First-principles data

Within ωB97M-V//ωB97X-D3(BJ), the gas-phase dissociative electron attachment e⁻ + SiMe3(NHSiMe3) → SiMe2(NHSiMe3) + CH3⁻ (remark: not checked against measurements) is found to have a thermochemical threshold Eth(0 K) of 3.96 eV.
Within one-shot HSE06 on r2SCAN+rVV10 orbitals and geometries, a free-standing (001) slab of tetragonal (P42/nmc) ZrO2 with 6 cation layers (1 O removed from each face of the 26 Å² slab cell with 2 Cl added for each one, indexed using cell edges of 3.6, 3.6 and 5.2 Å) (remark: this method missed its lab check; it may have no barrier to the lower form; only metastable; the k-mesh can miss a band edge) is found to have a depth of the bulk valence band maximum below the average of the two surface vacuum levels of 10.15 eV.